Simulation summary

Task: estimate the optB86b-vdW on r²SCAN geometries result for Sb impurity in Ru1 Si1 (space group Pm-3m) (rich limits set by the pure elements or spontaneous vacancies, ignoring other compounds) (remark: the same calculation in r2SCAN missed its lab check; may not be converged with the cell's size; this route is in doubt).
Answer: Q (V_Ru mechanism, equilibrium, Ru-rich, from the most stable site) 7.37 eV and activation energy for Ru-vacancy-mediated diffusion at equilibrium under Si-rich conditions, referenced to the most stable site 5.57 eV

Task: estimate the hybrid DFT (HSE06) result for a substitutional As impurity at the O site in α-Al2O3 (net spin 0 μB at charge +1 and 1 μB at charge 0) (remark: a lower electronic state was found; other motions may carry the capture; one vibration describes it poorly; such barriers missed their lab check, and real ones can be far lower).
Answer: non-radiative hole-capture barrier by Marcus theory, starting from charge state 0 0.37 eV

Task: estimate the r²SCAN ΔSCF on r²SCAN+rVV10 geometries result for a Si atom (bonded to 2 H, and to 2 O and 2 Hf of the surface) of intact adsorbed SiH2 on am-HfO2 with a surface OH concentration of 6.7 per nm² (coverage 0.84 per nm²) (remark: not checked against measurements; one small patch, and a learned potential made the glass; at best metastable, as a reacted form is lower; a bond of the surface opens).
Answer: Si 2p3/2 binding energy shift relative to Si bonded to 2 H in gas-phase SiH2 -3.19 eV, Si 2p3/2 BE shift, initial-state part (reference: Si bonded to 2 H in gas-phase SiH2) -0.60 eV and core-hole screening part of the Si 2p3/2 CLS relative to Si coordinated to 2 H in an isolated SiH2 molecule -2.59 eV

Task: estimate the r²SCAN-D4/SMD//B3LYP-D4 result for Al–N bond cleavage in AlCl2(H2O)-NHAl(OH)2(H2O) (a cluster model of AlN) by HCl in aqueous solution (3 further explicit waters, etchant at 1 mol/L, its parts already together, a path on which the metal first binds the new group) (remark: this method missed its lab check; a structure keeps a stray imaginary mode; the metal has fewer neighbors than in many solids, so may react far more easily than its film; the metal may hold too few waters; ωB97M-V's barriers on metals are below measured ones; forms with a further bridge, which can be much lower, were left out).
Answer: activation free energy at 25 °C (largest rise from the reactants or any earlier minimum) 84.0 kJ/mol and per-bond log10 TST rate (rate in s⁻¹) for 1 M preassociated etchant at T = 25 °C -1.9

Q: What does r²SCAN+rVV10 give for a single Bi adatom on θ-TaN(0001) where NH fills every position of the next N (remark: this method missed its lab check on metal adatoms; it has partly or wholly broken a bond of the surface; the program warned about an electronic state; the slab's magnetism may be an artefact; an idealized termination)?
A: The energy change on adsorbing an isolated atom on the surface (negative if bound) is -0.760 eV.

Q: What does HSE06 on r²SCAN geometries give for a Zn atom (neighbours O at 1.94, 1.99, 2.08 and 2.17 Å; H at 1.85 Å; nearest metal In at 3.08 Å; 1.85 Å from the defect) at interstitial H (charge -1; as H on metal; nearest metals Zn at 1.8 Å, In at 1.9 Å, Ga at 2.6 Å, Ga at 3.0 Å and In at 3.0 Å) in amorphous In-Ga-Zn oxide (In:Ga:Zn = 3:2:1) (remark: such values missed their lab check; a learned potential made the glass; usually not the lowest form at this charge; the sign means little, as η is near 1)?
A: The ⁶⁷Zn quadrupole coupling constant (C_Q) is -19.9 MHz and the EFG asymmetry parameter η is 0.91.

Q: What does r²SCAN+rVV10//rev-vdW-DF2 give for the splitting of surface-bound SiH2I2 into surface-bound SiH2I and I on the Ni/Si-terminated (111) face of NiSi already carrying 7.8 adsorbed nickel atoms per square nanometer (1.16 nm² cell) (remark: the same calculation in rev-vdW-DF2 missed its lab check on clean surfaces' barriers; a bond is so stretched that an adsorbate may be little more than its pieces; the path may rise further; only an estimate, as no saddle converged; further bonds break past the saddle)?
A: The E_a of the reverse step, with the products adsorbed apart as the reference is 0.43 eV.

Q: What does ωB97M-V/SMD//B3LYP-D4 give for H2F3⁻-mediated Si–N bond breaking in the Si(NHSiH3)(NH2)2-NH2 cluster model of silicon nitride in water (3 further explicit waters, etchant at 1 mol/L, associative path) (remark: this method missed its lab check)?
A: The electronic energy of the entrance-channel complex relative to the separated-reactant asymptote is -74.6 kJ/mol, the ΔE‡_el (separated reactants → TS1, Si-F bond formation) is -62.7 kJ/mol, the E_el(INT1, adduct) − E_el(separated reactants) is -129.9 kJ/mol, the electronic energy of the second reaction intermediate (adduct) measured from the reactants at infinite separation is -133.2 kJ/mol, the electronic energy of TS2 (Si-N bond cleavage and H transfer) relative to the separated reactants is -87.7 kJ/mol and the E_elec(PC) rel. to isolated reactants is -184.9 kJ/mol.

Q: What does r²SCAN on HSE06 geometries give for a defect pair of a substitutional F impurity at the O site and a substitutional N impurity at the O site in zircon-type HfSiO4 (charge +1, spin 1/2, about Cs symmetry, nucleus: N with 1 Si at 1.74 Å and 2 Hf at 2.19 to 2.28 Å, part of the defect and with the most spin) (remark: in a test radical the isotropic part was over 25% off the all-electron value)?
A: The ¹⁴N isotropic hyperfine coupling constant is 48.3 MHz and the ¹⁴N dipolar HFCC A_dip (A∥ = A_iso + 2A_dip) is 38.9 MHz.

Q: What does r²SCAN ΔSCF give for a Zn atom (neighbours O at 1.96, 1.98 and 2.00 Å; H at 1.64 Å; nearest metal Zn at 3.05 Å; 1.64 Å from the defect) at interstitial H (charge -1; as H on metal; nearest metals Zn at 1.6 Å, Zn at 1.8 Å, Zn at 3.0 Å, Zn at 3.6 Å and Ga at 3.7 Å) in amorphous indium gallium zinc oxide with an atomic ratio of In:Ga:Zn = 3:1:2 (remark: not checked against measurements; a learned potential made the glass; usually not the lowest form at this charge; includes a lasting rearrangement of the glass; without the cell's charged background, about 0.2 eV higher per unit of positive charge)?
A: The Zn 2p chemical shift in binding energy, referenced to the average of all Zn sites in the defect-free film is 0.06 eV.

Q: What does scalar-relativistic r²SCAN give for a homonuclear pair of neutral lutetium atoms in isolation (lowest electronic state found, relative to the separate atoms) (remark: not checked against measurements)?
A: The pair interaction energy at an interatomic distance of 1.5 Å is 25.10 eV, the pair interaction energy at an interatomic distance of 1.6 Å is 16.35 eV, the pair interaction energy at an interatomic distance of 1.8 Å is 7.067 eV, the pair interaction energy at an interatomic distance of 2 Å is 2.873 eV, the pair interaction energy at an interatomic distance of 2.2 Å is 0.781 eV and the pair interaction energy at an interatomic distance of 2.4 Å is -0.340 eV.

Task: estimate the harmonic transition-state theory on optB88-vdW//rev-vdW-DF2 result for the surface step TaF5* + Si* → TaF4* + SiF* on the Si-terminated TaSi2(10-12) surface carrying 11.8 preadsorbed Si per nm² (1.53 nm² cell) (remark: the same calculation in rev-vdW-DF2 missed its lab check on clean surfaces' barriers; the surface itself rearranges; the barrier may be too low, as DFT didn't follow the whole path; DFT didn't follow the whole path; may be too fast, as any rise to the separated fragments isn't counted).
Answer: log10(k_f/s⁻¹) at 200 °C, per site at unit coverages 0.9, log10(k_f/s⁻¹) at 300 °C, per site at unit coverages 3.0 and log10(k_f/s⁻¹) at 400 °C, per site at unit coverages 4.4

Q: What does r²SCAN+rVV10 give for the reaction Si-O + HF → Si-F + H-O of one molecule with one Si-O bond in glassy Y2Si2O7 (at one 1.64 Å bond picked for a low transition state, with the attacked Si bonded to 4 O, and the leaving O to 1 Si and 2 Y at angles of 106° and 147° to the bond) (remark: this method missed its lab check on reaction energies; a learned potential made the glass; other bonds change too; the search is unsure in glasses with a metal; the molecule splits at another bond first)?
A: The net reaction energy E_rxn (reference: molecule in vacuum and empty glass matrix, negative values favorable) is -0.58 eV.

Task: estimate the r²SCAN+rVV10 on rescaled PBEsol geometries result for the (11 -1 1) surface of Pt (space group Fm-3m) (unreconstructed, vicinal to (100)) (remark: not checked against measurements).
Answer: surface energy per unit area 2.40 J/m²

Task: estimate the r²SCAN+rVV10 result for the reaction Si-C + CH3OH → Si-OCH3 + H-C of one molecule with one Si-C bond in amorphous SiBCN containing 8 atomic percent hydrogen (modeled as Si28B24N54C8H10) (at one 1.82 Å bond picked for a low transition state, with the attacked Si bonded to 3 N and 1 C, and the leaving C to 1 B and 2 Si at angles of 106° and 133° to the bond) (remark: this method missed its lab check on reaction energies; the glass is a bond-switching model; other bonds change too; this glass's gap and easiest reactions may be those of defects; the attacked bond doesn't fully break; counted from a lower form of the glass).
Answer: reaction free energy (25 °C, 1 bar of each gas) -0.40 eV, reaction free energy (400 °C, 1 bar of each gas) 0.28 eV and reaction free energy (900 °C, 1 bar of each gas) 1.15 eV

Q: What does RPBE give for Ta (space group Im-3m) (in shear on (123) along [-1-11], other stresses relaxed)?
A: The true stress in shear at 1.4% strain is 0.73 GPa, the true stress in shear at 3.5% strain is 1.85 GPa, the true stress in shear at 7% strain is 3.59 GPa, the true stress in shear at 10.5% strain is 4.89 GPa and the true stress in shear at 14% strain is 5.53 GPa.